Calculated properties

Compound, Symmetry, Case, Theory, Remark, Result
isolated system of one neutral lutetium atom and one neutral platinum atom, -, "spin treatment: unrestricted, state: lowest found", scalar-relativistic PBE0, unlike r2SCAN's, N↑ − N↓ at 0.6 Å separation 3
hexagonal BaGe3, "P63/mmc, hexagonal", r2SCAN lattice parameters and atomic positions, PBEsol + Boltzmann transport with a constant mean free path, the same calculation in r2SCAN missed its lab check; so anisotropic that a polycrystal's value can lie far from the mean, apparent carrier concentration from the magnitude of the mean Hall coefficient at 295 K 0.741 ×10²² cm⁻³; Hall mobility at 295 K normalized to a 1 nm mean free path 4.82 cm² V⁻¹ s⁻¹
"(001)-(2×1) surface of Si0.5Ge0.5 strained to silicon (−2.0%), hydrogen-terminated away from the reaction site", -, "reaction Ge2H6(g) → GeH3* + GeH3* (dissociative adsorption) at the two atoms of one dimer (bare Ge and bare Ge), A = 2.36 nm² per surface cell", r2SCAN+rVV10, one random arrangement of the alloy, "ZPE shift of the forward reaction barrier, from the adsorbed state -0.05 eV; ΔZPE of the transition state relative to the separated reactants -0.04 eV; zero-point correction to E_ads before reaction 0.01 eV"
amorphous 1:3:2 indium-gallium-zinc oxide, -, "O atom (bonded to 2 Ga and 1 Zn; 2.94 Å from the defect) at an O vacancy (charge +2; the missing O was bonded to 1 In, 1 Ga and 2 Zn; nearest metals In at 2.4 Å, Zn at 2.5 Å, Zn at 2.8 Å, Ga at 3.0 Å and Ga at 3.3 Å)", DFT-r2SCAN, "not checked against measurements; a learned potential made the glass; without the cell's charged background, about 0.2 eV higher per unit of positive charge; with the core hole its sign may differ", initial-state ΔBE(O 1s) vs. the O mean in the defect-free film 0.03 eV; change in the atom's initial-state O 1s binding energy on introducing the defect 0.16 eV